First-principles data

InAl2AsPSb in C2, No. 5
functional: TPSS
electron effective mass: 0.11 electron masses

Mo3Sb in Pm-3n, No. 223
functional: r²SCAN
remark: without LO-TO splitting
highest zone-center phonon: 244 cm⁻¹

YZrSn in P4/nmm, No. 129
functional: LDA
density of states within about 0.2 eV of the Fermi level: 0.855 states/eV per atom

BaSrSeSO8 in P3m1, No. 156
functional: r2SCAN+SOC
calculated band gap: 4.95 eV

Zr2NbRuN4 in Pmm2, No. 25
functional: GGA-PBEsol
volume: 11.3 Å³ per atom

ordered Mg0.4Hg0.2Zn0.4S in R3m, No. 160
functional: r²SCAN
remark: without LO-TO splitting
highest zone-center phonon: 395 cm⁻¹

FeCo2Pd in P4mm, No. 99
functional: AM05
density of states within about 0.2 eV of the Fermi level: 0.832 states/eV per atom
mean Fermi velocity: 3.514 10⁵ m/s
spin polarisation near the Fermi level: -59.34 %
largest spin moment on one atom: 2.714 μB

HfSnS4 in P2/m
functional: rVV10
highest zone-centre vibration of the computed cell: 318.2 cm⁻¹
energy of mixing from HfS2 and SnS2 in the P-3m1 structure: 57.39 meV/atom